DFT-PBE gives WMoSi4 [Cmme] an electronic density of states near the Fermi level (within about 0.4 eV) of 0.128 states/eV per atom. DFT (r2SCAN) predicts that Ta4NbVN6 [P-6] (at 7.5 GPa) has an electronic density of states near the Fermi level (within about 0.4 eV) of 0.158 states/eV per atom. DFT (LDA) predicts that NbSSe [P-3m1, trigonal] (P-3m1 order with 15% unlike pairs) (remark: doubtful) has an electronic density of states near the Fermi level (within about 0.4 eV) of 0.708 states/eV per atom. DFT-PBE gives VNbS₄ [Pmma, orthorhombic] an electronic density of states near the Fermi level (within about 0.4 eV) of 0.575 states/eV per atom, a Voigt–Reuss–Hill shear modulus of 16.51 GPa and an E_Hill of 42.29 GPa.